crystal  space group  method  result
HgPt2Te4  Fd-3m  r²SCAN+rVV10  ρ 9.37 g/cm3; cohesive energy of the solid 3.54 eV atom⁻¹; electronic DOS g(EF) 0.438 per eV per atom
SnBrF3  Cmc21, #36  rev-vdW-DF2  ρ 4.11 g/cm3
La4PSe3  I4/mmm, #139  r²SCAN+rVV10  ρ 6.12 g/cm3; E_compound − E_competing phases 11 meV per atom; cohesive energy of the solid 5.77 eV atom⁻¹; electronic DOS g(EF) 0.48 per eV per atom
Ba2PtAu  Amm2, #38  r2SCAN  ρ 8.78 g/cm3; E_compound − E_competing phases 14 meV per atom; cohesive energy of the solid 4.12 eV atom⁻¹; electronic DOS g(EF) 0.54 per eV per atom
Sc2TiTc3  P-3m1, #164  PBEsol  ρ 7.61 g/cm3; electronic DOS g(EF) 1.14 per eV per atom
Zr2TiMoSb2  P-4m2  PBEsol  ρ 8.04 g/cm3; electronic DOS g(EF) 0.57 per eV per atom
CaHgO2  R-3m, #166  r2SCAN  ρ 6.56 g/cm3; E_compound − E_competing phases -110 meV per atom; cohesive energy of the solid 3.98 eV atom⁻¹
RaAsS3  Cmc21, #36  r²SCAN+rVV10  ρ 4.85 g/cm3; E_compound − E_competing phases 17 meV per atom; cohesive energy of the solid 3.92 eV atom⁻¹